Calculated properties

Compound; Space group; Case; Theory; Remark; Result
triclinic Sn2Pb3GeTe6; P1; -; WC; doubtful; electron band mass 0.16 m₀
tetragonal TiTa2Sb; P4_2/mmc; -; SevenNet-0 (machine-learned potential); without LO-TO splitting; maximum zone-center phonon frequency (no LO-TO splitting) 229 cm^-1
SrYB2O6; R-3; -; HISS; -; lowest zone-center optical phonon frequency (negative if imaginary) 66.31 cm^-1
YMnPb; P63/mmc; on the lattice of ScMnPb; r2SCAN; without LO-TO splitting; maximum zone-center phonon frequency (no LO-TO splitting) 210 cm^-1